Calculated properties

With DFT (r2SCAN), we obtain for MgPt<sub>2</sub>In<sub>2</sub> [Pmmn] (remark: metallic, and in good metals electrons carry most of the heat) a bulk-to-shear modulus ratio of 4.52, a longitudinal elastic wave velocity (v<sub>l</sub>) of 3.66 km s⁻¹, a speed of sound (transverse waves) of 1.51 km s⁻¹, an average sound velocity of 1.71 km s⁻¹, a Debye characteristic temperature of 190 K and an amorphous limit of the lattice thermal conductivity of 0.51 W/m-K.

Calculations on Pt<sub>2</sub>NiIn [P4/mmm] with DFT (r2SCAN) (remark: metallic, and in good metals electrons carry most of the heat) yield a bulk-to-shear modulus ratio of 2.53, a longitudinal elastic wave velocity (v<sub>l</sub>) of 4.44 km s⁻¹, a speed of sound (transverse waves) of 2.26 km s⁻¹, an average sound velocity of 2.53 km s⁻¹, a Debye characteristic temperature of 304 K and an amorphous limit of the lattice thermal conductivity of 0.81 W/m-K.

With DFT (r2SCAN), we obtain for Ti5TaN6 [C2/m] (remark: metallic, and in good metals electrons carry most of the heat) a bulk-to-shear modulus ratio of 1.58, a longitudinal elastic wave velocity (v<sub>l</sub>) of 8.81 km s⁻¹, a speed of sound (transverse waves) of 5.16 km s⁻¹, an average sound velocity of 5.72 km s⁻¹, a Debye characteristic temperature of 799 K and an amorphous limit of the lattice thermal conductivity of 2.3 W/m-K.

With DFT (r2SCAN), we obtain for ScTiGa<sub>6</sub> [P4/mmm] (remark: metallic, and in good metals electrons carry most of the heat) a bulk-to-shear modulus ratio of 2.95, a longitudinal elastic wave velocity (v<sub>l</sub>) of 4.56 km s⁻¹, a speed of sound (transverse waves) of 2.20 km s⁻¹, an average sound velocity of 2.48 km s⁻¹, a Debye characteristic temperature of 292 K and an amorphous limit of the lattice thermal conductivity of 0.78 W/m-K.

With DFT (r2SCAN), we obtain for AlTaO<sub>4</sub> [C2/m] a bulk-to-shear modulus ratio of 2.31, a longitudinal elastic wave velocity (v<sub>l</sub>) of 7.05 km s⁻¹, a speed of sound (transverse waves) of 3.70 km s⁻¹, an average sound velocity of 4.14 km s⁻¹, a Debye characteristic temperature of 542 K and an amorphous limit of the lattice thermal conductivity of 1.6 W/m-K.

Calculations on Sr2CaBN3 [P4/mmm] with DFT (r2SCAN) yield a bulk-to-shear modulus ratio of 2.78, a longitudinal elastic wave velocity (v<sub>l</sub>) of 5.40 km s⁻¹, a speed of sound (transverse waves) of 2.66 km s⁻¹, an average sound velocity of 2.99 km s⁻¹, a Debye characteristic temperature of 349 K and an amorphous limit of the lattice thermal conductivity of 0.92 W/m-K.

With DFT (r2SCAN), we obtain for BaLa<sub>2</sub>ScO<sub>5</sub> [Immm] (remark: metallic, and in good metals electrons carry most of the heat) a bulk-to-shear modulus ratio of 2.07, a longitudinal elastic wave velocity (v<sub>l</sub>) of 5.73 km s⁻¹, a speed of sound (transverse waves) of 3.10 km s⁻¹, an average sound velocity of 3.46 km s⁻¹, a Debye characteristic temperature of 408 K and an amorphous limit of the lattice thermal conductivity of 1.0 W/m-K.

With DFT (r2SCAN), we obtain for Pr7Ni3 [P63mc] (remark: metallic, and in good metals electrons carry most of the heat) a bulk-to-shear modulus ratio of 4.47, a longitudinal elastic wave velocity (v<sub>l</sub>) of 2.95 km s⁻¹, a speed of sound (transverse waves) of 1.23 km s⁻¹, an average sound velocity of 1.39 km s⁻¹, a Debye characteristic temperature of 136 K and an amorphous limit of the lattice thermal conductivity of 0.33 W/m-K.

Calculations on Cr<sub>2</sub>NiB<sub>2</sub> [Immm] with DFT (r2SCAN) yield a bulk-to-shear modulus ratio of 1.23, a longitudinal elastic wave velocity (v<sub>l</sub>) of 8.17 km s⁻¹, a speed of sound (transverse waves) of 5.10 km s⁻¹, an average sound velocity of 5.62 km s⁻¹, a Debye characteristic temperature of 802 K and an amorphous limit of the lattice thermal conductivity of 2.3 W/m-K.

With DFT (r2SCAN), we obtain for ZnGaON [Pmc2<sub>1</sub>] a bulk-to-shear modulus ratio of 2.42, a longitudinal elastic wave velocity (v<sub>l</sub>) of 6.51 km s⁻¹, a speed of sound (transverse waves) of 3.36 km s⁻¹, an average sound velocity of 3.76 km s⁻¹, a Debye characteristic temperature of 494 K and an amorphous limit of the lattice thermal conductivity of 1.4 W/m-K.

With DFT (r2SCAN), we obtain for CaLa<sub>2</sub>RhO<sub>6</sub> [P2<sub>1</sub>/c] a bulk-to-shear modulus ratio of 2.53, a longitudinal elastic wave velocity (v<sub>l</sub>) of 6.03 km s⁻¹, a speed of sound (transverse waves) of 3.07 km s⁻¹, an average sound velocity of 3.44 km s⁻¹, a Debye characteristic temperature of 428 K and an amorphous limit of the lattice thermal conductivity of 1.2 W/m-K.

With DFT (r2SCAN), we obtain for PdPtGa<sub>4</sub> [P4/mmm] (remark: metallic, and in good metals electrons carry most of the heat) a bulk-to-shear modulus ratio of 5.84, a longitudinal elastic wave velocity (v<sub>l</sub>) of 4.03 km s⁻¹, a speed of sound (transverse waves) of 1.50 km s⁻¹, an average sound velocity of 1.71 km s⁻¹, a Debye characteristic temperature of 196 K and an amorphous limit of the lattice thermal conductivity of 0.58 W/m-K.

With DFT (r2SCAN), we obtain for SrZrO3 [P4/mbm] a bulk-to-shear modulus ratio of 1.61, a longitudinal elastic wave velocity (v<sub>l</sub>) of 7.30 km s⁻¹, a speed of sound (transverse waves) of 4.26 km s⁻¹, an average sound velocity of 4.72 km s⁻¹, a Debye characteristic temperature of 584 K and an amorphous limit of the lattice thermal conductivity of 1.5 W/m-K.

With DFT (r2SCAN), we obtain for ordered ScPt<sub>2</sub>Ge<sub>0.5</sub>Si<sub>0.5</sub> [Amm2] (remark: metallic, and in good metals electrons carry most of the heat) a bulk-to-shear modulus ratio of 2.59, a longitudinal elastic wave velocity (v<sub>l</sub>) of 4.70 km s⁻¹, a speed of sound (transverse waves) of 2.37 km s⁻¹, an average sound velocity of 2.66 km s⁻¹, a Debye characteristic temperature of 313 K and an amorphous limit of the lattice thermal conductivity of 0.82 W/m-K.

With r2SCAN+rVV10, we obtain for CaAl2Te4 [I422] a bulk-to-shear modulus ratio of 2.03, a longitudinal elastic wave velocity (v<sub>l</sub>) of 3.37 km s⁻¹, a speed of sound (transverse waves) of 1.84 km s⁻¹, an average sound velocity of 2.05 km s⁻¹, a Debye characteristic temperature of 194 K and an amorphous limit of the lattice thermal conductivity of 0.39 W/m-K.

Calculations on CsMo3Se3 [P63/m] with r2SCAN+rVV10 (remark: metallic, and in good metals electrons carry most of the heat) yield a bulk-to-shear modulus ratio of 1.81, a longitudinal elastic wave velocity (v<sub>l</sub>) of 3.21 km s⁻¹, a speed of sound (transverse waves) of 1.81 km s⁻¹, an average sound velocity of 2.01 km s⁻¹, a Debye characteristic temperature of 204 K and an amorphous limit of the lattice thermal conductivity of 0.44 W/m-K.

With DFT (r2SCAN), we obtain for MgMnB<sub>4</sub> [Cmmm] (remark: metallic, and in good metals electrons carry most of the heat) a bulk-to-shear modulus ratio of 1.15, a longitudinal elastic wave velocity (v<sub>l</sub>) of 10.4 km s⁻¹, a speed of sound (transverse waves) of 6.58 km s⁻¹, an average sound velocity of 7.23 km s⁻¹, a Debye characteristic temperature of 1047 K and an amorphous limit of the lattice thermal conductivity of 3.1 W/m-K.

With DFT (r2SCAN), we obtain for YScPt4Ga2 [P-6m2] (remark: metallic, and in good metals electrons carry most of the heat) a bulk-to-shear modulus ratio of 3.15, a longitudinal elastic wave velocity (v<sub>l</sub>) of 4.18 km s⁻¹, a speed of sound (transverse waves) of 1.98 km s⁻¹, an average sound velocity of 2.22 km s⁻¹, a Debye characteristic temperature of 253 K and an amorphous limit of the lattice thermal conductivity of 0.66 W/m-K.

With DFT (r2SCAN), we obtain for AgGa4Al3 [C2/m] (remark: metallic, and in good metals electrons carry most of the heat) a bulk-to-shear modulus ratio of 3.71, a longitudinal elastic wave velocity (v<sub>l</sub>) of 3.69 km s⁻¹, a speed of sound (transverse waves) of 1.64 km s⁻¹, an average sound velocity of 1.85 km s⁻¹, a Debye characteristic temperature of 214 K and an amorphous limit of the lattice thermal conductivity of 0.58 W/m-K.

Calculations on AgZnInF<sub>6</sub> [P-31c] with DFT (r2SCAN) yield a bulk-to-shear modulus ratio of 3.48, a longitudinal elastic wave velocity (v<sub>l</sub>) of 3.72 km s⁻¹, a speed of sound (transverse waves) of 1.70 km s⁻¹, an average sound velocity of 1.91 km s⁻¹, a Debye characteristic temperature of 233 K and an amorphous limit of the lattice thermal conductivity of 0.66 W/m-K.

With DFT (r2SCAN), we obtain for LaNiPt<sub>3</sub>B [P6/mmm] (remark: metallic, and in good metals electrons carry most of the heat) a bulk-to-shear modulus ratio of 2.38, a longitudinal elastic wave velocity (v<sub>l</sub>) of 4.55 km s⁻¹, a speed of sound (transverse waves) of 2.36 km s⁻¹, an average sound velocity of 2.64 km s⁻¹, a Debye characteristic temperature of 313 K and an amorphous limit of the lattice thermal conductivity of 0.82 W/m-K.

Calculations on RbSmTe<sub>2</sub> [R-3m] with r2SCAN+rVV10 yield a bulk-to-shear modulus ratio of 1.65, a longitudinal elastic wave velocity (v<sub>l</sub>) of 3.23 km s⁻¹, a speed of sound (transverse waves) of 1.87 km s⁻¹, an average sound velocity of 2.07 km s⁻¹, a Debye characteristic temperature of 184 K and an amorphous limit of the lattice thermal conductivity of 0.34 W/m-K.

Calculations on Ni<sub>5</sub>Pt<sub>2</sub> [C2/m] with DFT (r2SCAN) (remark: metallic, and in good metals electrons carry most of the heat) yield a bulk-to-shear modulus ratio of 2.49, a longitudinal elastic wave velocity (v<sub>l</sub>) of 5.06 km s⁻¹, a speed of sound (transverse waves) of 2.59 km s⁻¹, an average sound velocity of 2.90 km s⁻¹, a Debye characteristic temperature of 376 K and an amorphous limit of the lattice thermal conductivity of 1.1 W/m-K.

With DFT (r2SCAN), we obtain for Sc<sub>2</sub>Ru<sub>3</sub>Ga [R-3m] (remark: metallic, and in good metals electrons carry most of the heat) a bulk-to-shear modulus ratio of 3.14, a longitudinal elastic wave velocity (v<sub>l</sub>) of 5.51 km s⁻¹, a speed of sound (transverse waves) of 2.61 km s⁻¹, an average sound velocity of 2.93 km s⁻¹, a Debye characteristic temperature of 344 K and an amorphous limit of the lattice thermal conductivity of 0.92 W/m-K.